TaMo3Ni2Co2 (Fmm2), on the lattice of TaMo3Rh2Co2
functional: HSE06 hybrid DFT
remark: doubtful: the k-mesh, or the interpolation on it, may be too coarse
density of states N(E) averaged over approximately E$_F$ ± 0.2 eV: 0.559 states/eV per atom

CuAu3Ag2In4Sn2 (Amm2)
functional: HSE06 hybrid DFT
calculated energy gap: 0.0 eV

orthorhombic Cu$_2$GaAlSe$_4$ (Aem2, orthorhombic), +1.2% (001) biaxial strain
functional: r2SCAN meta-GGA
strain energy: 1.499 meV per atom
half-trace of the in-plane stress tensor (compression negative): 0.945 GPa

tetragonal BaMnAl$_6$ (P4/mmm, tetragonal)
functional: DFT-LDA
calculated energy gap: 0.0 eV

orthorhombic HfV$_2$C$_2$ (Immm, orthorhombic)
functional: r2SCAN meta-GGA
E$_f$: -0.8 eV atom⁻¹

NaAg2VS3Se (Cm)
functional: HSE06 hybrid DFT
calculated energy gap: 1.7 eV

orthorhombic diantimony trisulfide (Fddd, orthorhombic)
functional: mBEEF
photon energy at which the absorption coefficient reaches 10 μm⁻¹: 1.137 eV
reflectance at 589 nm: 39.90 %
refractive index n (λ = 589 nm): 4.082
optical constant k at λ = 589 nm: 1.160
refractive index n (λ = 193 nm): 0.940
optical constant k at λ = 193 nm: 1.707
lab value: Sb2S3 (Pnma): refractive index 3.308 (at 1550 nm, crystalline state, ellipsometry)

trigonal MgCd$_2$Te$_3$ (P3m1, trigonal)
functional: r2SCAN meta-GGA
calculated E$_g$ (direct): 1.579 eV

cubic MnPtNiGa (F-43m, cubic), under an applied pressure of 4 GPa
functional: DFT-LDA
density of states N(E) averaged over approximately E$_F$ ± 0.2 eV: 0.630 states/eV per atom
⟨v$_F$⟩: 4.488 10⁵ m/s
DOS spin polarization near E$_F$: -28.29 %
largest on-site spin moment: 3.281 μ_B

orthorhombic SrAuGe$_2$ (Cmcm, orthorhombic), -1% (001) biaxial strain
functional: MACE-MPA-0 (machine-learned potential)
strain energy: 1.106 meV per atom
half-trace of the in-plane stress tensor (compression negative): -0.764 GPa

PdSiS (Pca21)
functional: GLLB-SC
hole effective mass (harmonic mean over directions): 0.378 m0

trigonal CdMg$_2$ZnS$_4$ (P3m1, trigonal), P3m1 atomic arrangement with 40% mixed pairs
functional: HSE06 hybrid DFT
lattice parameter a: 4.006 Å
length of lattice vector c: 13.04 Å
mass density: 3.249 g cm⁻³
mean nearest-neighbour (NN) spacing: 2.425 Å